When cubic aluminum telluride (AlTe) [Fm-3m, #225] is calculated with MACE-MPA-0 (machine-learned potential), the shear modulus (VRH average) is 24.39 GPa, the VRH Young's modulus is 59.92 GPa, the stiffness matrix element C11 is 93.25 GPa, the stiffness matrix element C12 is 8.49 GPa, the stiffness matrix element C44 is 16.56 GPa and the Hill-averaged Poisson ratio is 0.228.

When monoclinic Li-Au compound Li3Au8 [C2/m, #12] is calculated with DFT-LDA, the density of states within about 0.4 eV of the Fermi energy is 0.255 states/eV per atom.

When hexagonal Zr-Au-Al compound ZrAu2Al [P63/mmc, #194] is calculated with MACE-MPA-0 (machine-learned potential), the bulk modulus B is 134 GPa.

When Zr2Pt6B [Fm-3m] (on the lattice of V2Pt6B) is calculated with GGA-PBEsol, the theoretical band-gap energy is 0.00 eV.

We ran PBE+U on rhombohedral lithium chromium oxide (LiCr11O17) [R3m, #160] and found that its net magnetic moment μ is 1.14 μ_B/atom.

When hexagonal titanium indium tin carbide (Ti4InSnC2) [P-6m2, #187] is calculated with GGA-PBEsol, the density of states within about 0.2 eV of the Fermi energy is 0.371 states/eV per atom, the shear modulus (VRH average) is 104.8 GPa, the VRH Young's modulus is 252.9 GPa, the stiffness matrix element C11 is 295.6 GPa, the stiffness matrix element C12 is 80.20 GPa and the stiffness matrix element C13 is 68.24 GPa.

We ran r2SCAN+rVV10 on orthorhombic molybdenum tin telluride (MoSnTe4) [Cmc21, #36] (on the lattice of ZrSnTe4) and found that its average nearest-neighbor distance is 2.878 Å and its mean distance between the molybdenum site and the 8 closest atoms is 2.905 Å.

We ran PET-OMat-S+D3(BJ) (machine-learned potential) on triclinic AlGaBAs2P [P1, #1] (P1 order with 56% unlike pairs) and found that its formation energy is -0.14 eV per atom.